With TASK, we obtain for a Si dangling-bond site (backing atoms Si, Si, O) with incorporated sulfur in the vicinity of the interface of HfO2 with (001)-oriented Si (0.5 Å into the Si from interface 1, the upper (001) face of Si against HfO2) (remark: one site in one model; a lower structure may be missing; the passivant also bonds to other atoms; the defect moves or rebonds away from this site; the same calculation in HSE06 missed its lab check) a transition level above valence band of Si (+1/-1) of 0.05 eV.
With HISS, we obtain for an O vacancy near the interface of HfO2/SiO2 on Si(001) (model 2) (0.6 Å into the amorphous SiO2 from interface 3, the second interface of SiO2 with HfO2, at a site bonded to 1 Hf + 1 Si) (remark: one site in one model; a metastable level in HSE06; the same calculation in HSE06 missed its lab check) a transition level above valence band of Si (+1/0) of 0.18 eV.
With HISS, we obtain for a missing nitrogen atom with 2 added hydrogen atoms near the Si(001)/Si2N2O interface (0.2 Å into the Si from interface 1) (remark: one site in one model; a metastable level in HSE06; the passivant doesn't stay bonded at the defect; the defect moves or rebonds away from this site; the same calculation in HSE06 missed its lab check) a transition level above valence band of Si (+3/+2) of 0.12 eV.
With DFT-HSE06, we obtain for N on Si's site near the interface of nitrided SiO2 on Si(001) (4.2 Å into the Si from interface 1) (remark: one site in one model; this method missed its lab check) a transition level above valence band of Si (+1/0) of 0.06 eV and a transition level above valence band of Si (0/-1) of 0.92 eV.
Calculations on V_N defect in the interface region of Si3N4 on Si(001) (2.1 Å into the amorphous Si3N4 from interface 1) with DFT-HSE06 (remark: one site in one model; a lower state of another sort isn't counted; this method missed its lab check) yield a transition level above valence band of Si (+1/0) of 0.59 eV.
With HISS, we obtain for a missing oxygen atom with 2 added hydrogen atoms near the Si(001)/Si4O5N2 interface (4.7 Å into the amorphous Si4O5N2 from interface 1) (remark: one site in one model; one charge is only metastable; the passivant doesn't stay bonded at the defect; the defect moves or rebonds away from this site; its rebonding leaves an atom further out short of a bond; its depth differs with its charge; the same calculation in HSE06 missed its lab check) a transition level above valence band of Si (+4/0) of -1.17 eV.
With DFT-HSE06, we obtain for H interstitial near the Al2O3–Si(001) interface (7.9 Å into the Si from interface 2, the lower (001) face of Si against Al2O3, bonded to 2 Si at charge +1, bonded to 1 Si at charge -1) (remark: one site in one model; a metastable level; its depth differs with its charge; this method missed its lab check) a transition level above valence band of Si (+1/0) of 0.87 eV, a transition level below conduction band of Si (+1/0) of 0.26 eV, a transition level above valence band of amorphous Al2O3 (+1/0) of 4.27 eV and a transition level below conduction band of amorphous Al2O3 (+1/0) of 1.17 eV.
Calculations on an O vacancy near the interface of Hf0.5Zr0.5O2/SiO2 on the (001) surface of Si (1.3 Å into the amorphous SiO2 from interface 4, the lower (001) face of Si against SiO2, at a site bonded to 2 Si) with DFT-r2SCAN (remark: one site in one model; one charge is only metastable; the same calculation in HSE06 missed its lab check) yield a transition level above valence band of Si (+2/+1) of -0.06 eV, a transition level above valence band of Si (+2/0) of -0.66 eV and a transition level above valence band of Si (+1/0) of -1.26 eV.
Calculations on an O vacancy near the interface of ZrO2/SiO2 on the (001) surface of Si (2.3 Å into the amorphous SiO2 from interface 3, the second interface of SiO2 with ZrO2, at a site bonded to 2 Si) with TASK (remark: one site in one model; a metastable level in HSE06; includes a wider rearrangement of the stack; not converged with the cell's size; the same calculation in HSE06 missed its lab check) yield a transition level above valence band of Si (+2/+1) of 0.15 eV.